Simulation summary

F2RaSr (R-3m, No. 166) by PET-MAD-S 1.6 (machine-learned potential) => Voigt–Reuss–Hill shear modulus 18.96 GPa, polycrystalline Young's modulus (Hill) 48.88 GPa, C11 72.25 GPa, C12 28.79 GPa, C13 20.12 GPa, C33 66.31 GPa
Pd3PtSi8 (Pm-3m, No. 221) by SevenNet-0 (machine-learned potential) => Voigt–Reuss–Hill shear modulus 19.48 GPa, polycrystalline Young's modulus (Hill) 55.46 GPa, C11 159.0 GPa, C12 102.0 GPa, C44 15.04 GPa, Poisson's ratio from the Hill-averaged bulk and shear moduli 0.424
GeMn4Pr2Si3 (Amm2, No. 38) by MACE-MPA-0 (machine-learned potential) => Voigt–Reuss–Hill shear modulus 61.62 GPa, polycrystalline Young's modulus (Hill) 150.6 GPa, frequency of the highest optical mode at Γ in the computed cell 314.7 cm-1, enthalpy of mixing ΔH_mix from the I4/mmm end members PrMn2Si2 and PrMn2Ge2 2.731 meV/atom, Poisson's ratio from the Hill-averaged bulk and shear moduli 0.222, polycrystalline longitudinal sound velocity 5.221 km s⁻¹
Sn6S2Se3Te (P2/m) by DFT (PBEsol) => Voigt–Reuss–Hill shear modulus 31.25 GPa, polycrystalline Young's modulus (Hill) 79.00 GPa, Poisson's ratio from the Hill-averaged bulk and shear moduli 0.264, polycrystalline longitudinal sound velocity 4.012 km s⁻¹, S-wave velocity of the polycrystalline material 2.272 km s⁻¹, Θ_D (elastic) 253.7 K
Al2CaCd2Se6 (P1, No. 1) by PET-OMAD-S (machine-learned potential) => Voigt–Reuss–Hill shear modulus 11.59 GPa, polycrystalline Young's modulus (Hill) 30.96 GPa, Poisson's ratio from the Hill-averaged bulk and shear moduli 0.336, polycrystalline longitudinal sound velocity 3.312 km s⁻¹, S-wave velocity of the polycrystalline material 1.647 km s⁻¹, Θ_D (elastic) 181.2 K
pyrochlore lutetium hafnate (Fd-3m, No. 227) by DFT (PBEsol) => Voigt–Reuss–Hill shear modulus 97.69 GPa, polycrystalline Young's modulus (Hill) 248.7 GPa, C11 331.5 GPa, C12 107.7 GPa, C44 89.22 GPa
CsLiZnTe2 (I-4m2) by PET-OMAD-S (machine-learned potential) => Voigt–Reuss–Hill shear modulus 14.35 GPa, polycrystalline Young's modulus (Hill) 35.15 GPa, C11 47.04 GPa, C12 7.42 GPa, C13 13.09 GPa, C33 31.78 GPa
CaPd2Zr2 (I4/mmm, No. 139) by PET-OMAD-S (machine-learned potential) => Voigt–Reuss–Hill shear modulus 21.18 GPa, polycrystalline Young's modulus (Hill) 59.02 GPa, C11 114.9 GPa, C12 72.74 GPa, C13 83.71 GPa, C33 122.3 GPa
HgI2O2Pb2 (C2/m, No. 12) by rVV10 => Voigt–Reuss–Hill shear modulus 14.33 GPa, polycrystalline Young's modulus (Hill) 37.92 GPa, Poisson's ratio from the Hill-averaged bulk and shear moduli 0.324
AgLaMg (I4/mmm, No. 139) by PET-MAD-S 1.6 (machine-learned potential) (remark: doubtful: it relaxed to a cell whose proportions differ from the given one's by over 8%) => Voigt–Reuss–Hill shear modulus 18.49 GPa, polycrystalline Young's modulus (Hill) 49.10 GPa, C11 66.76 GPa, C12 43.90 GPa, C13 35.67 GPa, C33 64.63 GPa
Nb4Ti (R-3m, No. 166) by MACE-MPA-0 (machine-learned potential) => Voigt–Reuss–Hill shear modulus 11.63 GPa, polycrystalline Young's modulus (Hill) 33.96 GPa, C11 158.8 GPa, C12 129.9 GPa, C13 135.0 GPa, C33 163.7 GPa
CoGePd5Si2 (Amm2, No. 38) by MACE-MPA-0 (machine-learned potential) => Voigt–Reuss–Hill shear modulus 48.90 GPa, polycrystalline Young's modulus (Hill) 133.7 GPa, Poisson's ratio from the Hill-averaged bulk and shear moduli 0.367, polycrystalline longitudinal sound velocity 4.996 km s⁻¹, S-wave velocity of the polycrystalline material 2.287 km s⁻¹, Θ_D (elastic) 316.9 K